Computed values

| compound | space group | case | method | remark | result |
|---|---|---|---|---|---|
| the aqueous cleavage of the Sb-O bond of Sb(OH)2-OSb(OH)2 (a cluster model of the native oxide of a III-V compound of Sb) by HF | - | 3 further explicit waters, etchant at 1 mol/L, associative path | r²SCAN-D4/SMD//B3LYP-D4 | this method missed its lab check | Gibbs energy of the reactant complex relative to the separated reactants (25 °C) 9.3 kJ/mol; Gibbs energy of the first intermediate relative to the separated reactants (adduct, 25 °C) 18.8 kJ/mol; Gibbs energy of the second transition state relative to the separated reactants (2 H transfers, 25 °C) 18.5 kJ/mol; Gibbs energy of the second intermediate relative to the separated reactants (adduct, 25 °C) -2.6 kJ/mol; Gibbs energy of the product complex relative to the separated reactants (25 °C) -1.4 kJ/mol |
| substrate-free ZrO<sub>2</sub> film 2 cation layers thick, cut parallel to the (110) plane of the tetragonal P42/nmc crystal | - | 2 oxygen per 26 Å² of each face exchanged for 2 fluorine apiece, indices for lattice parameters 3.6, 3.6 and 5.2 Å | r²SCAN+rVV10 | not checked against measurements; the film left that phase as it relaxed, and what it became depends on the search | mean bond length in cation layer 1 (counted from the surface, mean of both faces) 2.096 Å |
| amorphous InGaZnO<sub>4</sub> generated with a cooling rate of 270 K/ps | - | 24 In atoms, pristine structure from quench run 4 | DFT (r2SCAN) | not checked against measurements; a learned potential made the glass | mean initial-state In 1s binding-energy shift (of the 11 bonded to 5 O, relative to the mean of all) 0.02 eV; mean initial-state In 1s binding-energy shift (of the 12 bonded to 6 O, relative to the mean of all) -0.01 eV |
| diamond cubic Si | Fd-3m | C on Si's site next to a vacancy of Si, charge -1, spin 1/2, about Cs symmetry, nucleus: Si with 4 Si at 2.36 Å, 5.91 Å from the atom with the most spin, mean of 2 alike | hybrid DFT (HSE06) | the isotropic part lacks core polarization | principal ²⁹Si hyperfine value (smallest in size) -9.47 MHz; principal ²⁹Si hyperfine value (middle in size) -9.90 MHz; principal ²⁹Si hyperfine value (largest in size) -15.5 MHz |
| clean Cu<sub>2</sub>O(111) surface | - | ordered monolayer of the amine C4H11N (R-NH2 → RNH2*, R = butyl), coverage 4.84 molecules nm⁻², 3 per surface cell | rev-vdW-DF2 | this kind of calculation missed its lab check; a non-stoichiometric surface may be more stable; not every molecule is bonded to the surface; includes a rearrangement of the surface | monolayer thickness (from the uncoated surface's top atom to the molecules', not counting H) 5.8 Å |
| clean (0001) surface of ruthenium | - | reaction [CHO2]* + Ru(tmm)(CO)3 → [CHO2]Ru(tmm)(CO)2* + CO (Ru(tmm)(CO)3 = tricarbonyl(trimethylenemethane)ruthenium) at a full inhibitor layer of HCOOH (bound by HCOOH → CHO2* + ½ H2; 7.6 per nm²), supercell area 1.57 nm², p<sub>gas</sub> = 10 Pa | transition-state theory on optB88-vdW//r²SCAN+rVV10 | not checked against measurements; an unconfirmed saddle; with estimated vibrations | log10 of the net rate per site in s⁻¹, ignoring competing reactions (150 °C) -19.9; log10 of the net rate per site in s⁻¹, ignoring competing reactions (250 °C) -16.3; log10 of the net rate per site in s⁻¹, ignoring competing reactions (350 °C) -13.9 |
| wurtzite CoO(0001) with 5.7 bridging OH per nm² (a model of cobalt's native oxide) versus amorphous SiO2 with 4.1 OH per nm² | - | initial uptake of HfCl4 after the inhibitor aniline (100 Pa; a layer with a one-molecule gap in each cell wherever it stays), under 10 Pa of precursor | transition-state theory on r²SCAN+rVV10 (no better than guessing on published processes) | this method missed its lab check on sticking probabilities; first steps on ideal surfaces, not a film's selectivity; one patch of a glass that a learned potential made; the slab has a lower form; this approach missed its lab check on selectivity; uptake on oxidised Co may be too high | log10 of the uptake rate on oxidised Co over that on SiO2 (150 °C) 0.0; log10 of the uptake rate on oxidised Co over that on SiO2 (250 °C) 0.0 |
| β-Si3N4(0001) with 6.0 NH2 and 6.0 NH per nm² | - | reaction N-SiH3* + H → N-SiH2* + H2 (hydrogen abstraction by a radical; following N-H* + SiH3(NiPr2) → N-SiH3* + HNiPr2; the grafted Si is bonded to one NH of the surface), 1.50 nm² cell | r²SCAN+rVV10 | not checked against measurements; no saddle was found | activation barrier (from the start of the path) 0.00 eV; overall barrier (largest rise from any state to a later one, desorption included) 0.05 eV |
| clean TiN(100) | - | tricarbonyl(trimethylenemethane)ruthenium adsorbed on a full inhibitor layer of pyrrole (bound by pyrrole → C4H4N* + ½ H2; 3.9 per nm²), 1.78 nm² of surface per supercell | r²SCAN+rVV10 | - | shortest distance from the molecule's O to the surface's Ti 2.26 Å; height of the precursor's Ru above the undisturbed layer's top heavy atom 0.9 Å; net Bader charge of the adsorbed molecule -0.05 e |
| surface reaction Mo(NH<sub>2</sub>)Br<sub>4</sub>(ads) → Mo(NH)Br<sub>4</sub>(ads) + H(ads) on the Mo/N-terminated (001) plane of β-Mo<sub>2</sub>N | - | - | r²SCAN+rVV10//rev-vdW-DF2 | this method puts whole depositions too far uphill; may include the slab's own magnetism | reaction energy (each species adsorbed separately) 0.31 eV |
| B1 magnesium oxide | - | Co replacing Mg | DD-RSH-CAM | this method missed its lab check on levels | emission width at 300 K (electron capture at charge +1) 0.86 eV |
| Si at the symmetric Σ9 (114)[1-10] tilt GB in Mo (bcc) | - | solute in place of Mo, solute density per area 4.75 nm⁻² | r²SCAN + Landauer transport | this method missed its lab check on pure metals' clean boundaries | specific resistance added to the clean boundary's 0.435 fΩ m²; specific resistance 1.33 fΩ m²; mean electron reflection probability 62.0 %; Landauer conductance per area 0.4674 ×10¹⁵ S/m² |
| bare amorphous Al<sub>2</sub>O<sub>3</sub> substrate | - | intact adsorbed HF, 0.90 nm⁻² coverage | r²SCAN on r²SCAN+rVV10 geometries | one small patch, and a learned potential made the glass; at best metastable, as a reacted form is lower | shift of the vacuum level by the adsorbate (relative to the adsorbate-free surface) -0.07 eV |
| acid hydrolysis of the Si–Cl bond in SiH<sub>3</sub>-Cl by aqueous H<sub>3</sub>O⁺ | - | 3 additional explicit H₂O, etchant at 1 mol L⁻¹, associative reaction path | ωB97M-V/SMD//B3LYP-D4 | this method missed its lab check; no saddle was found, so a constrained structure stands in for it; probably too high, as the hydronium must stay beside the bond | Gibbs energy of the first transition state relative to the separated reactants (Si-O forms, 25 °C) 51.3 kJ/mol |
| single Ru adatom on one pseudomorphic layer of Ta grown on W(110) | - | - | DFT (PBEsol) | not checked against measurements; the added element's arrangement is assumed | hopping diffusion barrier in the easiest direction 0.742 eV |
| a-SiO<sub>2</sub> with an OH site density of 4.1 sites/nm² | - | reaction acetone → C3H6O* (in which the surface's O-Si bond parts), 1.45 nm² of surface per supercell | rev-vdW-DF2//r²SCAN+rVV10 | r2SCAN+rVV10 missed its lab check on barriers; one patch of a glass that a learned potential made; the slab has a lower form | activation barrier (from the adsorbed state) 2.02 eV; transition-state energy (relative to the separated reactants) 0.88 eV |
| non-crystalline In–Ga–Zn oxide with [In]:[Ga]:[Zn] = 1:2:1 | - | Zn atom (with a share of the trapped electrons; neighbours O at 1.97, 1.97 and 2.20 Å; nearest metal Zn at 2.47 Å; 3.68 Å from the defect) at interstitial H (charge -1; as a hydroxyl; nearest metals Ga at 2.5 Å, Ga at 2.6 Å, Ga at 2.6 Å, In at 2.7 Å and Ga at 3.4 Å) | LAK ΔSCF on r²SCAN geometries | not checked against measurements; a learned potential made the glass; metals trap two of the electrons, and in HSE06 such forms are almost never as stable as charge +1; includes a lasting rearrangement of the glass; without the cell's charged background, about 0.2 eV higher per unit of positive charge | core-level Zn 2p binding-energy shift (relative to its element's mean in the defect-free film) -0.41 eV |
| 4H-silicon carbide | - | P–F complex (P<sub>Si</sub>–F<sub>C</sub>), 4H polytype, charge +1, spin 1/2, on the hexagonal site of Si and the quasi-cubic site of C, about C1 symmetry, nucleus: F with 2 Si at 1.77 Å, part of the defect, 2.58 Å from the atom with the most spin | r²SCAN on HSE06 geometries | - | net spin on the atom (in its Voronoi cell) 0.070 electrons |
| amorphous In-Ga-Zn oxide (In:Ga:Zn = 3:1:1) | - | O atom (bonded to 2 In, 1 Ga and 1 Zn; 3.53 Å from the defect) at interstitial H (charge -1; as a hydroxyl; nearest metals In at 2.5 Å, In at 2.6 Å, In at 2.7 Å, Zn at 2.8 Å and In at 2.8 Å) | HSE06 on r²SCAN geometries | such values missed their lab check; a learned potential made the glass; metals trap two of the electrons, and in HSE06 such forms are almost never as stable as charge +1; includes a lasting rearrangement of the glass | quadrupole coupling C_Q of ¹⁷O 2.47 MHz |
| t-phase (P42/nmc) HfO<sub>2</sub> with 12.5% Ce substitution on the cation sublattice in a clustered, adjacent-site configuration | - | relaxed lattice, Hf<sub>28</sub>Ce<sub>4</sub>O<sub>64</sub> simulation cell | r²SCAN+rVV10 | the tetragonal cell is distorted, and is tetragonal only on average | mean Bader charge of Ce 2.42 e; mean Bader charge of Hf 2.73 e; mean Bader charge of O -1.35 e |
| reaction Al(C2H5)(EtCp)* → Al(C2H5)* + (EtCp)* on Al/Co-terminated CoAl(110) | - | - | r²SCAN+rVV10//rev-vdW-DF2 | this method puts whole depositions too far uphill; the program warned about an electronic state; the slab's lower magnetic state isn't used | reaction energy (each species adsorbed separately) 0.23 eV |
| β-Ga2O3 (C2/m) with H on 1.11% of the O sites (6.3×10²⁰ cm⁻³) | - | periodic array of neutral dopants, site beside 3 Ga (1 of them tetrahedral), at the undoped r2SCAN lattice, site symmetry m, no spin-orbit coupling | DFT (r2SCAN) | the same calculation in HSE06 missed its lab check; another form is close in energy, and other methods may prefer it | calculated change in the band gap on doping (between the host-like band edges) 0.081 eV |
| ordered Hf<sub>0.5</sub>Zr<sub>0.5</sub>O<sub>2</sub> | No. 65 | Ta replacing Hf | r²SCAN with HSE06 band edges | spin-orbit coupling matters here, and is left out; less sure for a partly filled d or f shell; the carriers may be the host's own; a charge may not be stable; the host's gap may be too narrow; this method missed its lab check | transition level above valence band (0/-2) 4.91 eV; transition level below conduction band (0/-2) 0.38 eV; transition level above valence band (-2/-3) 4.99 eV; transition level below conduction band (-2/-3) 0.31 eV |
| pair of neutral Tc and Sn atoms in vacuum | - | ΔE = E<sub>pair</sub> − ΣE_atom, lowest electronic state identified | scalar-relativistic r²SCAN | not checked against measurements; r2SCAN's free Tc atom has a configuration that isn't the lowest in CCSD(T) | interaction energy (1.1 Å apart) 157.1 eV; interaction energy (1.2 Å apart) 103.8 eV; interaction energy (1.3 Å apart) 68.62 eV; interaction energy (1.4 Å apart) 45.33 eV; interaction energy (1.5 Å apart) 29.57 eV; interaction energy (1.6 Å apart) 18.58 eV |
| EtOH adsorbed on hydroxylated wurtzite ZnO(10-10), with 3.0 terminal OH, 3.0 bridging OH and 3.0 H2O per nm² | - | not dissociated, surface concentration 0.75E14 cm-2 | rev-vdW-DF2//r²SCAN+rVV10 | not checked against measurements | adsorption energy (negative if bound) -0.71 eV |
| Ru4Al3B2 | P4/mmm | r2SCAN structure | r²SCAN + Boltzmann transport with a constant relaxation time | this method missed its lab check on Hall coefficients for a constant mean free path; the mean Hall coefficient's sign depends on the scattering that is assumed; so anisotropic that a polycrystal's value can lie far from the mean | ordinary weak-field Hall coefficient at 295 K (negative if electron-like) (field along a) 2.30 ×10⁻¹⁰ m³/C; ordinary weak-field Hall coefficient at 295 K (negative if electron-like) (field along c) 0.394 ×10⁻¹⁰ m³/C; ordinary weak-field Hall coefficient at 295 K (negative if electron-like) (averaged over directions) 1.66 ×10⁻¹⁰ m³/C |
| O-deficient orthorhombic Pca2_1 HfO<sub>2</sub> with uncompensated vacancies on 6.25% of the O sites | - | Hf<sub>32</sub>O<sub>60</sub> cell at zero stress, coherent polarization reversal along the Pbcm pathway, O ions moving across the cation planes | DFT (r2SCAN) | the same calculation in r2SCAN+rVV10 missed its lab check; real films switch at far lower fields | intrinsic coercive field from the path's steepest slope (forward) 15.0 MV/cm; intrinsic coercive field from the path's steepest slope (backward) 15.0 MV/cm |
| SiCl2SiCl3 adsorbed on Ni/Si-terminated NiSi(010) (axes b < a < c) | - | - | RPBE//rev-vdW-DF2 | the same calculation in rev-vdW-DF2 missed its lab check | formation energy (against HCl(g), SiH4(g) and H2(g)) -3.25 eV |
| clean (001) face of TiSi<sub>2</sub> in the C54 structure | - | C atom (bonded to 3 H and Al, and to Ti of the surface) of intact adsorbed AlMe2Cl, 0.64 nm⁻² coverage | RPBE ΔSCF on r²SCAN+rVV10 geometries | not checked against measurements; the thin slab distorts; the surface is metastable, as it has a lower form; at best metastable, as a reacted form is lower | core-level C 1s binding-energy shift (relative to C bonded to 3 H and Al in gaseous AlMe2Cl, after adding the adsorbate-free surface's work function) -2.08 eV |
| trimolybdenum silicide | No. 223 | fluorine trapped by the silicon vacancy, F neighboring 5 Mo, incl. Si vacancy formation, μ_F from HF with H<sub>2</sub> as product, μ_Si from pure Si | DFT (r2SCAN) | not checked against measurements | solution energy (without zero-point energy) 5.34 eV; solution energy (with zero-point energy) 5.27 eV |
| CHC on Cu(111) | - | slab area 0.9 × 10⁻¹⁴ cm² per cell | optB88-vdW//rev-vdW-DF2 | - | mean formation energy per adsorbate (1.1 per nm², against CH4(g) and H2(g)) 3.90 eV; mean formation energy per adsorbate (4.4 per nm², against CH4(g) and H2(g)) 3.95 eV; mean formation energy per adsorbate (5.5 per nm², against CH4(g) and H2(g)) 3.94 eV; mean formation energy per adsorbate (6.7 per nm², against CH4(g) and H2(g)) 3.98 eV; mean formation energy per adsorbate (7.8 per nm², against CH4(g) and H2(g)) 4.00 eV; mean formation energy per adsorbate (8.9 per nm², against CH4(g) and H2(g)) 4.13 eV |
| P6₃mc phase of ZnO with 1.39% of its zinc atoms replaced by hafnium (5.9×10²⁰ cm⁻³) | - | neutral dopants arranged periodically, fixed undoped r2SCAN cell, without spin-orbit interaction | TASK on r²SCAN geometries | not checked against measurements | number of free electrons per dopant 2 |